Calculated properties

According to DFT (LDA), Ta9VMo6 (Cm) (far pair) (remark: doubtful: it includes the strain energy of another functional's geometry) has a pairwise interaction energy ΔE_int (positive = repulsive) of -0.081 eV.

According to vdW-DF-cx, La on the Y site (La(Y)) in tetragonal Y2IrPt3Al4 (P-4m2) (sublattice concentration 1/8) (remark: doubtful: it includes the strain energy of another functional's geometry) has a substitutional energy of 0.14 eV.

According to DFT-PBEsol, Ga2InP2As (Pmm2) has a calculated band-gap energy of 0.67 eV.

At the r2SCAN+SOC level, the neutral Pd vacancy (V(Pd)) (next to 2 Al, 2 Hf and 8 Pd) in tetragonal HfPd6Al (P4/mmm) (32-atom simulation cell) shows an electronic density of states near the Fermi level (within about 0.4 eV) of 0.345 states/eV per atom.

According to DFT-r2SCAN, a neutral Rh-on-Mo antisite in MoRh2 (Cmcm) (36-atom cell) has an electronic density of states near the Fermi level (within about 0.4 eV) of 0.756 states/eV per atom.

At the MS-B86bl level, a neutral W antisite on the Al site (W(Al)) (site 1 of 6) in orthorhombic TiNbW2Al12 (Pmmm) (32-atom cell, μ_i = μ_i(pure element)) (remark: doubtful: it includes the strain energy of another functional's geometry) shows a formation enthalpy of 1.12 eV.

At the DFT-HSE06 level, a (110)-oriented tetragonal ordered Cs0.8K0.2Au surface (P4/mmm) (5.9 Å slab) (remark: doubtful: it includes the strain energy of another functional's geometry) shows a surface formation energy of 0.13 J/m^2.

According to DFT-r2SCAN, the (001) surface of GdP (Fm-3m) (11.3 Å film) has a surface formation energy of 0.79 J/m^2.

According to DFT-PBEsol, a neutral As vacancy in B2AsP (P-4m2) (32-atom cell) (remark: doubtful: the moment doesn't fit the electron count, so bands are partly filled on this k-mesh) has a total spin magnetic moment of the cell of 0.876 μ_B and a maximum local spin moment of 0.034 μ_B.

At the DFT (LDA) level, a (11-20)-oriented rhombohedral KTiS2 surface (R3m) (3.5 Å slab) (remark: doubtful: the cell's symmetry or starting geometry may have kept it from a lower structure) shows an electronic density of states near the Fermi level (within about 0.2 eV) of 1.267 states/eV per atom.

At the DFT-r2SCAN level, orthorhombic ordered Hf0.5Zr0.5Zn2 (Immm) shows an atomic volume of 16.8 Å³/atom.

At the DFT (LDA) level, a (010)-oriented monoclinic Sc3In2Se6 surface (C2/m) (11.5 Å slab) shows an electronic density of states near the Fermi level (within about 0.2 eV) of 0.304 states/eV per atom.

At the DFT-r2SCAN level, As on the Co site (As(Co)) in cubic Mn2CoAl (F-43m) (sublattice concentration 1/8) (remark: doubtful: the run may have ended in a false, metastable or unconverged electronic or spin state) shows an a-axis length of 6.016 Å, a doped-site bond distance d_avg, averaged over the 8 nearest neighbours of 2.729 Å and a relative change in volume per atom of 5.589 %.

At the SevenNet-l3i5 (machine-learned potential) level, orthorhombic Sc3CoAg2 (Cmmm) shows a bulk modulus of 86 GPa.

At the DFT-r2SCAN level, N on the O site (N(O)) (site 2 of 3) in double perovskite LiLa2MoO6 (sublattice concentration 1/24) shows a calculated largest spacing between adjacent energy levels near the Fermi level of 1.977 eV and a calculated energy gap between occupied and unoccupied states of 0.380 eV.

At the DFT (LDA) level, tetragonal Sc4TiIr5 (P4/mmm) (remark: doubtful) shows an electronic density of states near the Fermi level (within about 0.2 eV) of 0.444 states/eV per atom.